Calculated properties

Within EAM (force field), PtAgCuAl (Pmmm) (+1.6% uniaxial strain along [010]) (remark: doubtful: it relaxed to a cell whose proportions differ from the given one's by over 8%) is found to have an average volume per atom of 14.7 Å^3/atom.
Within PBEsol, IrRhO$_{4}$ (Cmmm) (under 8 GPa pressure) (remark: without LO-TO splitting) is found to have a highest-frequency Γ mode without LO–TO splitting of 790 cm^-1.
ordered Sn$_{1.5}$Si$_{1.5}$P$_{4}$ (P$\bar{6}$) was studied in PET-OMat-S (machine-learned potential) (remark: without LO-TO splitting), where its highest-frequency Γ mode without LO–TO splitting equals 473 cm^-1.
Within LDA, Hg$_{2}$CdTe$_{3}$ (Imm2) is found to have an average volume per atom of 33.8 Å^3/atom.